Simulation summary

Crystal, Case, Method, Remark, Result
amorphous SiO2 with 4.1 OH/nm², "reaction O-[C4H12NSi]* + HfCp(NMe2)3 → O-Hf(C5H5)(NMe2)2* + [C4H12NSi]NMe2 (HfCp(NMe2)3 = (cyclopentadienyl)tris(dimethylamido)hafnium) at a full inhibitor layer of bis(dimethylamino)dimethylsilane (bound by SiMe2(NMe2)2 + H* → SiC4H12N* + C2H7N; 2.1 per nm²), 1.45 nm² supercell, gas pressure 10 Pa", transition-state theory on r2SCAN+rVV10, not checked against measurements; an unconfirmed saddle; one patch of a glass that a learned potential made; the slab has a lower form; with estimated vibrations, "log10 of the net turnover frequency in s⁻¹ at 150 °C, neglecting competing reactions -26.9; log10 of the net turnover frequency in s⁻¹ at 250 °C, neglecting competing reactions -22.8; log10 of the net turnover frequency in s⁻¹ at 350 °C, neglecting competing reactions -20.0"
bare Ru(0001), "reaction [C5H14NSi]* + HfCp2Cl2 → Cl* + [C5H14NSi]Hf(C5H5)2Cl* (HfCp2Cl2 = dichlorobis(cyclopentadienyl)hafnium) at a full inhibitor layer of (dimethylamino)trimethylsilane (bound by SiMe3(NMe2) → SiC5H14N* + ½ H2; 1.9 per nm²), 1.57 nm² cell, gas at 10 Pa", transition-state theory on rev-vdW-DF2//r2SCAN+rVV10, "not checked against measurements; an unconfirmed saddle; the product can fall back, so it assumes a further step that takes 1 s; with estimated vibrations", "log10 of the net turnover frequency in s⁻¹ at 150 °C, neglecting competing reactions -16.1; log10 of the net turnover frequency in s⁻¹ at 250 °C, neglecting competing reactions -15.8; log10 of the net turnover frequency in s⁻¹ at 350 °C, neglecting competing reactions -15.5"
bare amorphous Al2O3 surface, "reaction O-[C4H12NSi]* + HfCl4 → O-HfCl3* + [C4H12NSi]Cl* at a full inhibitor layer of (dimethylamino)trimethylsilane (bound by SiMe3(NMe2) → SiC4H12N* + CH3*; 0.9 per nm²), 1.11 nm² supercell, gas pressure 10 Pa", transition-state theory on ωB97M-V//r2SCAN+rVV10, "not checked against measurements; from a constrained structure, not a true saddle; one patch of a glass that a learned potential made; the product can fall back, so it assumes a further step that takes 1 s; with estimated vibrations", "log10 of the net turnover frequency in s⁻¹ at 150 °C, neglecting competing reactions -16.9; log10 of the net turnover frequency in s⁻¹ at 250 °C, neglecting competing reactions -11.2; log10 of the net turnover frequency in s⁻¹ at 350 °C, neglecting competing reactions -8.6"
clean (110) surface of tungsten, "reaction MoF6 → MoF5* + F* at a full inhibitor layer of acetylacetone (enol) (bound by Hacac → C5H7O2* + ½ H2; 2.7 per nm²), 1.48 nm² supercell, gas pressure 10 Pa", transition-state theory on rev-vdW-DF2//r2SCAN+rVV10, "not checked against measurements; each molecule is taken to wait as the bound ion; from a constrained structure, not a true saddle; the adsorbed precursor is ionized, so this holds only at about one per cell; the inhibitors move aside, over an unknown barrier; the product can fall back, so it assumes a further step that takes 1 s; the rate leaves out the wait in a deeper state, so may be far too fast; the top may be a constrained point on the way into the layer; with estimated vibrations", "log10 of the net turnover frequency in s⁻¹ at 250 °C, neglecting competing reactions 1.6; log10 of the net turnover frequency in s⁻¹ at 400 °C, neglecting competing reactions 0.0; log10 of the net turnover frequency in s⁻¹ at 550 °C, neglecting competing reactions -2.3"
amorphous Si3N4 with surface densities of 4.3 NH2 and 4.3 NH per nm², "reaction N-H* + MoO2Cl2 → N-MoO2Cl* + HCl at a full inhibitor layer of benzotriazole (bound by benzotriazole + NH2* → C6H4N3* + NH3; 3.4 per nm²), 1.16 nm² supercell, gas pressure 10 Pa", transition-state theory on optB88-vdW//r2SCAN+rVV10, not checked against measurements; a higher saddle may lie on the way; an unconfirmed saddle; its edge-sharing tetrahedra may be unusually reactive; one patch of a glass that a learned potential made; other bonds change too; the by-product is still bonded; the slab has a lower form; with estimated vibrations, "log10 of the net turnover frequency in s⁻¹ at 250 °C, neglecting competing reactions -8.8; log10 of the net turnover frequency in s⁻¹ at 400 °C, neglecting competing reactions -7.0; log10 of the net turnover frequency in s⁻¹ at 550 °C, neglecting competing reactions -5.8"
amorphous HfO2 with 6.7 OH/nm², "reaction O-[C4H12NSi]* + HfCp2Cl2 → O-Hf(C5H5)2Cl* + [C4H12NSi]Cl (HfCp2Cl2 = dichlorobis(cyclopentadienyl)hafnium) at a full inhibitor layer of bis(dimethylamino)dimethylsilane (bound by SiMe2(NMe2)2 + H* → SiC4H12N* + C2H7N; 1.7 per nm²), 1.19 nm² supercell, gas pressure 10 Pa", transition-state theory on optB88-vdW//r2SCAN+rVV10, "not checked against measurements; from a constrained structure, not a true saddle; one patch of a glass that a learned potential made; the final products' energy is unknown; with estimated vibrations", "log10 of the net turnover frequency in s⁻¹ at 150 °C, neglecting competing reactions -34.1; log10 of the net turnover frequency in s⁻¹ at 250 °C, neglecting competing reactions -27.7; log10 of the net turnover frequency in s⁻¹ at 350 °C, neglecting competing reactions -23.3"
"NH2/NH3-terminated AlN(0001), with NH2 on 3/4 and NH3 on 1/4 of the topmost Al atoms", "reaction Mo(cht)(CO)3 → Mo(cht)(CO)2* + CO (Mo(cht)(CO)3 = tricarbonyl(cycloheptatriene)molybdenum), 1.00 nm² supercell, gas pressure 10 Pa", transition-state theory on optB88-vdW//r2SCAN+rVV10, r2SCAN+rVV10 missed its lab check on sticking probabilities; the polar slab has an unscreened field, "log10 of the net turnover frequency in s⁻¹ at 150 °C, neglecting competing reactions -12.2; log10 of the net turnover frequency in s⁻¹ at 250 °C, neglecting competing reactions -10.1; log10 of the net turnover frequency in s⁻¹ at 350 °C, neglecting competing reactions -8.6; log10 of the net turnover frequency in s⁻¹ at 450 °C, neglecting competing reactions -7.5"
clean (111) surface of copper, "reaction RuO4 → RuO3* + O* at a full inhibitor layer of (dimethylamino)dimethyl(octyl)silane (bound by SiMe2(nOct)(NMe2) → SiC12H28N* + ½ H2; 1.3 per nm²), less one molecule per cell,, 1.48 nm² supercell, gas pressure 10 Pa", transition-state theory on rev-vdW-DF2//r2SCAN+rVV10, "not checked against measurements; its electronic state is in doubt; the product can fall back, so it assumes a further step that takes 1 s; with estimated vibrations", "log10 of the net turnover frequency in s⁻¹ at 150 °C, neglecting competing reactions -5.0; log10 of the net turnover frequency in s⁻¹ at 250 °C, neglecting competing reactions -3.9; log10 of the net turnover frequency in s⁻¹ at 350 °C, neglecting competing reactions -3.2"
clean TiN(100) surface, "reaction [C2H3O2]* + Zr(NMe2)4 → NMe2* + [C2H3O2]Zr(NMe2)3* (Zr(NMe2)4 = tetrakis(dimethylamido)zirconium) at a full inhibitor layer of acetic acid (bound by AcOH → C2H3O2* + ½ H2; 5.6 per nm²), 1.78 nm² supercell, gas pressure 10 Pa", transition-state theory on optB88-vdW//r2SCAN+rVV10, "not checked against measurements; a higher saddle may lie on the way; an unconfirmed saddle; its electronic state is in doubt; the product can fall back, so it assumes a further step that takes 1 s; with estimated vibrations", "log10 of the net turnover frequency in s⁻¹ at 150 °C, neglecting competing reactions -25.1; log10 of the net turnover frequency in s⁻¹ at 250 °C, neglecting competing reactions -22.9; log10 of the net turnover frequency in s⁻¹ at 350 °C, neglecting competing reactions -22.5"
bare Mo(110), "reaction Ru(tmm)(CO)3 → Ru(tmm)(CO)2* + CO* (Ru(tmm)(CO)3 = tricarbonyl(trimethylenemethane)ruthenium) at a full inhibitor layer of butylphosphonic acid (bound by BuPO3H2 → PC4H10O3* + ½ H2; 5.9 per nm²), less one molecule per cell,, 1.54 nm² cell, gas at 10 Pa", transition-state theory on rev-vdW-DF2//r2SCAN+rVV10, "not checked against measurements; a structure isn't fully relaxed; from a constrained structure, not a true saddle; the final products' energy is unknown; the inhibitors move aside, over an unknown barrier; the reference layer relaxed to a lower form; with estimated vibrations", "log10 of the net turnover frequency in s⁻¹ at 150 °C, neglecting competing reactions -84.3; log10 of the net turnover frequency in s⁻¹ at 250 °C, neglecting competing reactions -68.7; log10 of the net turnover frequency in s⁻¹ at 350 °C, neglecting competing reactions -58.1"